At the r²SCAN level, BaZnSn4 [Cmcm] shows a principal EFG component V_zz at the Ba site of -2.22 ×10²¹ V/m², an electric field gradient asymmetry η at the barium nucleus of 0.30, a Ba quadrupolar coupling magnitude of 12.6 MHz, a maximum barium nuclear quadrupole resonance (NQR) frequency of 6.42 MHz, a principal EFG component V_zz at the Zn site of 1.77 ×10²¹ V/m² and an electric field gradient asymmetry η at the zinc nucleus of 0.94. At the r²SCAN level, NbHfB4 [Immm, No. 71] shows an abs. cross section per particle volume (small sphere in water, 400–700 nm) of 19 μm²/μm³ and an abs. cross section per particle volume (small sphere in water, 700–1350 nm) of 4.7 μm²/μm³.